Computed values

MgCrAlO$_{4}$ spinel (Imma) | HSE06 hybrid DFT | ΔE$_{f}$ -2.58 eV per atom
Hf1 Pt2 S3 Se3 (P3m1), S$_\text{Pt}^{0}$ defect (next to 6 S), supercell of 36 atoms | r2SCAN-L | calculated largest energy gap near the Fermi level 0.270 eV | calculated energy separation between the highest filled and lowest empty states 0.270 eV
zinc-blende cadmium sulfide (F$\bar{4}$3m) | r2SCAN meta-GGA | a 5.883 Å; vs expt.: a = 5.81 Å (zincblende, 298 K)
Au2 In1 Sr1 (R$\bar{3}$m), Pb$_\text{In}$ defect, 1/8 substitution | r2SCAN-L | electronic DOS in a window of about ±0.4 eV centered on the Fermi energy 0.468 states/eV per atom
ordered In$_{0.6}$Al$_{0.4}$P (Cm), (010) slab, 6.1 Å thin film | HSE06 hybrid DFT | ionization potential 5.89 eV
B1 zinc oxide | HSE06 hybrid DFT | calculated largest energy gap near the Fermi level 2.744 eV | calculated energy separation between the highest filled and lowest empty states 2.744 eV; vs expt.: ZnO (phase not stated): band gap = 3.37 eV (bulk literature value)
MgScZrIr (F-43m), (110) surface, 18.8 Å film | r2SCAN meta-GGA (remark: doubtful: the cells may differ in a second way, such as a distortion that only some of them made, so their differences needn't come from the stated change) | surface energy 0.98 J m⁻²
Cd4 Mg1 S3 Te2 (I$\bar{4}$m2) | DFT (PBEsol) | elastic constant C$_{33}$ 59.30 GPa | elastic constant C$_{44}$ 19.01 GPa | Voigt-Reuss-Hill Poisson ratio ν$_{VRH}$ 0.368 | longitudinal wave velocity of the polycrystalline aggregate 3.787 km s⁻¹ | speed of sound (shear waves, polycrystal) 1.731 km s⁻¹ | elastic Debye temperature θ$_{D}$ 191.3 K
Pd8 Pt1 Sn2, (001)-cut slab, around 12 Å in thickness, indices relative to the ordered structure's axes | r2SCAN-L | workfunction 4.75 eV
MnCo4Ni8 (C2/m), (100) surface, 7.8 Å film | HSE06 hybrid DFT | workfunction 4.08 eV
Au3 In3 Pd1 Sn3 (P3m1), Va$_\text{Sn}^{0}$ defect (4-fold site), 30-atom supercell, elemental reference states | r2SCAN+rVV10 | energy of formation 1.22 eV
Mg3HfTi2N6 (C2/m), C substituting for N (site 2 of 2), 1 in 18 | DFT (PBEsol) | ΔE$_{sub}$ 3.89 eV